- OH-terminated amorphous HfO2 (6.7 OH nm⁻²), reaction Ru(tmm)(CO)3 → Ru(tmm)(CO)2* + CO (Ru(tmm)(CO)3 = tricarbonyl(trimethylenemethane)ruthenium) at a full inhibitor layer of (dimethylamino)trimethylsilane (bound by SiMe3(NMe2) + H* → SiC3H9* + C2H7N; 2.5 per nm²), less one molecule per cell,, 1.19 nm² cell: ωB97M-V//r2SCAN+rVV10 (remark: not checked against measurements; one patch of a glass that a learned potential made) adsorbed-product state energy with respect to the isolated reactants 0.07 eV, reaction energy to the fully separated products, referenced to the separated reactants 0.35 eV
- Hf0.5Zr0.5O2:Mg (Pca2₁, 3.12% cation-site substitution, 1.56% of O sites vacant for charge balance), (111) film at -2% biaxial strain, one quasi-random Zr16Hf15MgO63 cell, uniform polarization reversal through the tetragonal structure: HSE06 on r2SCAN+rVV10 geometries (remark: the tetragonal structure is distorted) theoretical bandgap (at the transition state) 5.57 eV